hydroxylated m-HfO₂(1̄11) slab with 2.3 singly coordinated and 2.3 bridge-bonded OH groups per nm² of surface, Cl atom (bonded to Hf, and to Hf of the surface) of intact adsorbed HfCp2Cl2, areal coverage of 0.76 per square nanometer
functional: HSE06 ΔSCF on r²SCAN+rVV10 geometries
remark: not checked against measurements
core-level Cl 2p3/2 binding-energy shift (relative to Cl bonded to Hf in gaseous HfCp2Cl2): -0.75 eV

(101) face of alpha-cristobalite (SiO₂) bearing 4.9 OCH₃ groups per square nanometer, Cl atom (bonded to Hf; one of 4 alike) of intact adsorbed HfCl4, areal coverage of 0.61 per square nanometer
functional: r²SCAN ΔSCF on r²SCAN+rVV10 geometries
remark: not checked against measurements
Cl 2p3/2 XPS chemical shift referenced to the Cl atom bonded to Hf in the free HfCl₄ molecule: -3.10 eV
initial-state component of the Cl 2p3/2 binding energy shift with respect to Cl bound to Hf in gaseous HfCl₄: -2.20 eV
final-state component ΔE_final of the Cl 2p3/2 shift from Cl bonded to Hf in HfCl₄ gas: -0.90 eV